Calculated properties

crystal & symmetry & functional & result \\
\hline
CLa$_3$Sb & Pm$\bar{3}$m, No. 221 & DFT-r2SCAN & a 5.188 Å; mass density 6.547 g cm⁻³; avg. NN distance r$_{NN}$ 2.809 Å \\
Au$_5$SbSi & P4/mmm, No. 123 & DFT-PBEsol & a 4.295 Å; unit-cell parameter c 6.956 Å; mass density 14.68 g cm⁻³; avg. NN distance r$_{NN}$ 2.688 Å \\